Computed values

Calculations on the RhAsTe(0 0 1) surface (P213, no. 198) (12.3 Å thin film) with SevenNet-0+D3(BJ) (machine-learned potential) yield an E_surf of 1.1 J/m^2.

Calculations on the MnNbAs(10-10) surface (P-62m, no. 189) (22.3 Å thin film) with GGA-PBEsol (remark: not the ground state; doubtful) yield an E_surf of 2.1 J/m^2.

Calculations on the Al5Ir4Ti(1 1 0) surface (P4/mmm, no. 123) (8.3 Å thin film) with GGA-PBEsol yield an E_surf of 2.2 J/m^2.

With GGA-PBEsol, we obtain for the (001) surface of TiAs (P213) (10.0 Å film) an E_surf of 1.4 J/m^2.

With DFT-LDA, we obtain for the In2Sc3Se6(0 1 0) surface (C2/m, no. 12) (5.8 Å thin film) (remark: doubtful: it includes the strain energy of another functional's geometry) an E_surf of 1.0 J/m^2.

With HSE06 hybrid DFT, we obtain for the PtHf2Si2(1 0 0) surface (P4/mbm, no. 127) (6.3 Å thin film) (remark: doubtful: it includes the strain energy of another functional's geometry) an E_surf of 2.0 J/m^2.

Calculations on the (100) surface of Fe2CoNi3 (Cmmm) (3.5 Å film) with MACE-MPA-0 (machine-learned potential) yield an E_surf of 2.2 J/m^2.

With HSE06 hybrid DFT, we obtain for the (10-11) surface of Ru2IrO6 (P-3m1) (11.2 Å film) (remark: doubtful: it includes the strain energy of another functional's geometry) an E_surf of 0.7 J/m^2.

With r2SCAN meta-GGA, we obtain for the CdPb4S3Se2(1 0 0) surface (I4mm, no. 107) (8.4 Å thin film) an E_surf of 0.3 J/m^2.

Calculations on the Au5Y3(10-10) surface (P-62m, no. 189) (6.3 Å thin film) with HSE06 hybrid DFT (remark: doubtful: it includes the strain energy of another functional's geometry) yield an E_surf of 1.2 J/m^2.

With PET-MAD-S 1.6 (machine-learned potential), we obtain for the (100) surface of Rb2CuAuCl2Br4 (I4/mmm) (14.8 Å film) an E_surf of 0.2 J/m^2.

With HSE06 hybrid DFT, we obtain for the In2B2As3Sb(0 1 0) surface (Cm, no. 8) (5.6 Å thin film) (remark: doubtful: it includes the strain energy of another functional's geometry) an E_surf of 0.5 J/m^2.

With HSE06 hybrid DFT, we obtain for the (100) surface of SrScHfPt2 (I-4m2) (4.5 Å film) (remark: doubtful: it includes the strain energy of another functional's geometry) an E_surf of 1.2 J/m^2.

Calculations on the CuAl2-type iron digermanide(1 0 0) surface (5.8 Å thin film) with GGA-PBEsol yield an E_surf of 1.4 J/m^2.

Calculations on the Pd5CoFe6(0 0 1) surface (Immm, no. 71) (11.2 Å thin film) with PET-OMat-S (machine-learned potential) yield an E_surf of 1.7 J/m^2.

With r2SCAN meta-GGA, we obtain for the Ga2Ni5Pt2(1 0 0) surface (C2/m, no. 12) (10.5 Å thin film) an E_surf of 2.2 J/m^2.

With r2SCAN meta-GGA, we obtain for the AuYSi(0 0 1) surface (Pnma, no. 62) (3.9 Å thin film) (remark: doubtful: it includes the strain energy of another functional's geometry) an E_surf of 1.5 J/m^2.

Calculations on the (100) surface of Sr4SbTe2Cl (I4/mmm) (6.5 Å film) with r2SCAN meta-GGA yield an E_surf of 0.3 J/m^2.

With PET-MAD-S 1.6 (machine-learned potential), we obtain for the Au4Si(1 1 0) surface (I-42m, no. 121) (8.0 Å thin film) an E_surf of 0.9 J/m^2.

With vdW-DF-cx, we obtain for the Ru5Zr4Sc(1 1 0) surface (P4/mmm, no. 123) (4.6 Å thin film) (remark: doubtful: it includes the strain energy of another functional's geometry) an E_surf of 2.4 J/m^2.

Calculations on the AgNiZr4(1 0 1) surface (P4/mcc, no. 124) (6.2 Å thin film) with EAM (force field) yield an E_surf of 1.6 J/m^2.

With r2SCAN meta-GGA, we obtain for the Al2GeTe(1 1 0) surface (I-42d, no. 122) (6.3 Å thin film) an E_surf of 0.7 J/m^2.

Calculations on the Mo4W3Ta2(11-20) surface (P-3m1, no. 164) (8.9 Å thin film) with r2SCAN+SOC (remark: doubtful: it includes the strain energy of another functional's geometry) yield an E_surf of 3.2 J/m^2.

With HISS, we obtain for the (11-20) surface of Y2Cu2GeSn (P3m1) (4.4 Å film) (remark: doubtful: it includes the strain energy of another functional's geometry) an E_surf of 1.3 J/m^2.

Calculations on the VHf4N4(1 1 0) surface (I4/m, no. 87) (9.8 Å thin film) with r2SCAN+SOC (remark: doubtful: it includes the strain energy of another functional's geometry) yield an E_surf of 2.9 J/m^2.

With PBEsol+SOC, we obtain for the (100) surface of SmMnSi (P4/nmm) (5.9 Å film) an E_surf of 1.5 J/m^2.

With r2SCAN meta-GGA, we obtain for the Zn4HgS2Te3(11-20) surface (R3m, no. 160) (6.2 Å thin film) an E_surf of 0.2 J/m^2.

With HISS, we obtain for the ZrHf4C2N3(1 1 0) surface (I4mm, no. 107) (6.8 Å thin film) (remark: doubtful: it includes the strain energy of another functional's geometry) an E_surf of 1.7 J/m^2.

Calculations on the Zn2Cu4Y(1 0 0) surface (I4/mmm, no. 139) (9.5 Å thin film) with HSE06 hybrid DFT (remark: doubtful: it includes the strain energy of another functional's geometry) yield an E_surf of 1.4 J/m^2.

Calculations on the Rh2Cr(10-10) surface (P-62m, no. 189) (12.2 Å thin film) with r2SCAN meta-GGA (remark: doubtful) yield an E_surf of 1.8 J/m^2.

Calculations on the (110) surface of Pt5Ni4Cu (P4/mmm) (3.8 Å film) with DFT-LDA (remark: doubtful: it includes the strain energy of another functional's geometry) yield an E_surf of 2.9 J/m^2.

Calculations on the Au6PdMg2(0 1 0) surface (C2/m, no. 12) (7.9 Å thin film) with HSE06 hybrid DFT (remark: doubtful: it includes the strain energy of another functional's geometry) yield an E_surf of 1.1 J/m^2.